{"formula": "amorphous phase of In-Ga-Zn-O with 4:1:1 cation stoichiometry", "case": "In atom (with a share of the trapped electrons; neighbours O at 2.10, 2.16, 2.21 and 2.27 Å; nearest metal Ga at 2.73 Å; 1.8 Å from the defect) at an O vacancy (charge 0; the missing O was bonded to 2 In and 1 Ga; nearest metals Ga at 1.6 Å, In at 1.8 Å, In at 2.5 Å, In at 3.3 Å and In at 3.5 Å)", "xc": "r²SCAN", "remark": "such values missed their lab check, which had only other elements; a learned potential made the glass", "quadrupole coupling C_Q of ¹¹⁵In [MHz]": 157, "field-gradient asymmetry η": 0.73}
{"formula": "amorphous phase of In-Ga-Zn-O with 3:1:1 cation stoichiometry", "case": "In atom (bonded to 6 O; 3.74 Å from the defect) at an O vacancy (charge +2; the missing O was bonded to 2 In and 1 Ga; nearest metals Ga at 2.1 Å, In at 2.2 Å, In at 2.3 Å, In at 3.1 Å and Zn at 3.4 Å)", "xc": "r²SCAN", "remark": "such values missed their lab check, which had only other elements; a learned potential made the glass", "quadrupole coupling C_Q of ¹¹⁵In [MHz]": 169, "field-gradient asymmetry η": 0.83}
{"formula": "amorphous phase of In-Ga-Zn-O with 10:1:1 cation stoichiometry", "case": "In atom (bonded to 5 O; to 6 O without the defect; 2.91 Å from the defect) at an O vacancy (charge 0; the missing O was bonded to 4 In; nearest metals In at 1.7 Å, In at 2.0 Å, In at 2.5 Å, In at 2.9 Å and Zn at 3.7 Å)", "xc": "HSE06 on r²SCAN geometries", "remark": "such values missed their lab check, which had only other elements; a learned potential made the glass; the sign means little, as η is near 1", "quadrupole coupling C_Q of ¹¹⁵In [MHz]": -186}
{"formula": "amorphous In-Zn-O with In:Zn = 2:1", "case": "In atom (bonded to 6 O; 3.82 Å from the defect) at an O vacancy holding one H (charge -1; as H on metal; the missing O was bonded to 3 In; nearest metals In at 1.9 Å, In at 2.0 Å, In at 2.7 Å, Zn at 3.0 Å and Zn at 3.1 Å)", "xc": "HSE06 on r²SCAN geometries", "remark": "such values missed their lab check, which had only other elements; a learned potential made the glass; it may ionize in a larger cell; metals trap two of the electrons, and in HSE06 such forms are almost never as stable as charge +1", "quadrupole coupling C_Q of ¹¹⁵In [MHz]": -95}
{"formula": "amorphous In-Ga-O with In:Ga = 2:1", "case": "In atom (bonded to 6 O at 2.11 to 2.34 Å), defect-free, quenched sample 6", "xc": "HSE06 on r²SCAN geometries", "remark": "such values missed their lab check, which had only other elements; a learned potential made the glass", "quadrupole coupling C_Q of ¹¹⁵In [MHz]": 128}
{"formula": "amorphous In-Ga oxide (In:Ga = 1:2)", "case": "In atom (bonded to 5 O; 3.96 Å from the defect) at an O vacancy holding one H (charge +1; as H on metal; the missing O was bonded to 3 In and 1 Ga; nearest metals Ga at 1.9 Å, In at 2.1 Å, In at 2.3 Å, In at 2.7 Å and In at 3.6 Å)", "xc": "LAK on r²SCAN geometries", "remark": "such values missed their lab check, which had only other elements; a learned potential made the glass", "quadrupole coupling C_Q of ¹¹⁵In [MHz]": 204}
{"formula": "amorphous In-Zn-O with In:Zn = 5:1", "case": "In atom (bonded to 5 O at 2.05 to 2.19 Å), defect-free, quenched sample 7", "xc": "HSE06 on r²SCAN geometries", "remark": "such values missed their lab check, which had only other elements; a learned potential made the glass; the sign means little, as η is near 1", "quadrupole coupling C_Q of ¹¹⁵In [MHz]": 174}
{"formula": "amorphous In-Ga-O with In:Ga = 3:1", "case": "In atom (bonded to 6 O; 3.62 Å from the defect) at interstitial H (charge +1; as a hydroxyl; nearest metals In at 2.5 Å, In at 2.7 Å, In at 2.9 Å, In at 3.0 Å and In at 3.1 Å)", "xc": "HSE06 on r²SCAN geometries", "remark": "such values missed their lab check, which had only other elements; a learned potential made the glass", "quadrupole coupling C_Q of ¹¹⁵In [MHz]": 165}